Calculations on Cd substituting for Mg (3-fold site) in Ca3Mg7Zn4 [C2/m] (1 in 21) with SOGGA (remark: doubtful: it includes the strain energy of another functional's geometry) yield an energy of substitution of -0.3 eV.
Calculations on Se5 Ta3 Te1 [Cm, no. 8] with rVV10 yield an average volume per atom of 24 Å³/atom.
Calculations on Hf1 Pd1 S6 Zr1 [P1, no. 1] with DFT (r2SCAN) yield a hole effective mass mh* harmonically averaged over directions of 1.400 mₑ.
Calculations on a germanium-on-silicon substitution in ZnSiO3 ilmenite (1-in-8 replacement) with DFT (PBEsol) yield an energy of substitution of 3.1 eV.
With PBEsol+SOC, we obtain for Co1 Fe1 Ga1 Hf1 [F-43m, no. 216] a density of states within about 0.4 eV of the Fermi energy of 0.505 states/eV per atom.
Calculations on a neutral Se-on-Sb antisite (3-fold site) in KSb2Se4 [P-1] (28-atom cell, from the pure elements) with SevenNet-l3i5 (machine-learned potential) (remark: doubtful: it relaxed to a cell whose proportions differ from the given one's by over 8%) yield a formation enthalpy of 1.0 eV.
Calculations on Hf2 Si1 [P-62m, no. 189] with DFT (LDA) yield an average volume per atom of 18 Å³/atom.
Calculations on a copper-on-iridium substitution in D019 MoIr3 (1-in-18 replacement) with N12 (remark: doubtful: it includes the strain energy of another functional's geometry) yield an energy of substitution of 1.0 eV.
Calculations on a gold-on-silver substitution (site 1 of 2) in Ag2 Fr2 Hf1 Se4 [C2, no. 5] (1-in-8 replacement) with DFT (r2SCAN) yield a cell length a of 6.326 Å, a unit-cell parameter b of 14.71 Å, a unit-cell parameter c of 6.359 Å, an average distance from the dopant site to its 4 nearest neighbors of 2.670 Å and a per-atom volume change ΔV/V0 of -0.440 %.
Calculations on Zr substituting for Hf in Hf6NO [P-31c] (8.33% Zr) with BLYP yield a density of states within about 0.4 eV of the Fermi energy of 0.593 states/eV per atom.
Calculations on a selenium-on-sulfur substitution in 1T-NbS2 (1-in-18 replacement) with r²SCAN+D3(BJ)-ATM yield an energy of substitution of 0.4 eV.
With hybrid DFT (HSE06), we obtain for Ag1 Al1 Au4 Zn2 [R-3m, no. 166] a density of states within about 0.4 eV of the Fermi energy of 0.225 states/eV per atom.
With hybrid DFT (HSE06), we obtain for a neutral H interstitial in Sc4AuSe3 [P2/c] (32-atom cell, from the pure elements) (remark: doubtful: it includes the strain energy of another functional's geometry) a formation enthalpy of 0.1 eV.
Calculations on a neutral Li interstitial in In5GaAs5Sb [Cm] (36-atom cell) with DFT (r2SCAN) yield a theoretical HOMO-LUMO energy gap ΔEHL of 0.000 eV.
With HSEsol, we obtain for the (010) Co1 Ge1 Mn1 surface [Pnma, no. 62] (7.4 Å thick layer) a theoretical band-gap energy of 0.0 eV.
With DFT (r2SCAN), we obtain for a neutral cobalt-site vacancy in Co1 S2 [Pa-3, no. 205] (supercell of 24 atoms, under cobalt-rich conditions) a formation enthalpy of 1.6 eV.
Calculations on Co1 Li17 O18 [Cm, no. 8] (pair in the close arrangement) with hybrid DFT (HSE06) yield a minimum Co–Co separation of 2.657 Å.
With hybrid DFT (HSE06), we obtain for a bismuth-on-molybdenum substitution (site 1 of 2) in Mo1 Se1 Te3 W1 [P3m1, no. 156] (1-in-6 replacement) (remark: doubtful: it includes the strain energy of another functional's geometry) an energy of substitution of 4.4 eV.
With r²SCAN+rVV10, we obtain for a neutral nickel-site vacancy (site 2 of 4) in Al4 Cu1 Ir1 Ni2 [Pmm2, no. 25] (pure-element reservoirs, 32-atom supercell) a formation enthalpy of 1.1 eV.
Calculations on Hf1 N2 Zr1 [Pmmn, no. 59] with MACE-MPA-0 (machine-learned potential) (remark: without LO-TO splitting) yield an ω_max(Γ) of 609 cm^-1.
Calculations on a slab cut parallel to the (0001) plane of Co1 Rh2 (parent-cubic {111} orientation, thickness of about 13 Å, with replacement of the outermost rhodium by ruthenium) with DFT (PBEsol) yield a density of states within about 0.2 eV of the Fermi energy of 1.324 states/eV per atom, a spin polarization near the Fermi level of -15.91 % and a maximum local spin moment of 1.739 μ_B.
With hybrid DFT (HSE06), we obtain for a neutral Hg vacancy in HgZn2S2Te [P3m1] (24-atom cell) a theoretical max. energy gap near EF of 1.377 eV and a theoretical HOMO-LUMO energy gap ΔEHL of 0.000 eV.
With HISS, we obtain for a slab cut parallel to the (10-10) plane of P1 Se2 Y3 (parent-cubic {211} orientation, thickness of about 14 Å, with replacement of the outermost yttrium by lanthanum) a vacuum work function of 2.7 eV.
Calculations on neutral selenium on the indium site (site 1 of 3) in a sheet of Ga1 In7 Se8 (supercell of 32 atoms) with hybrid DFT (HSE06) (remark: doubtful) yield an E_vac − E_CBM of 5.3 eV.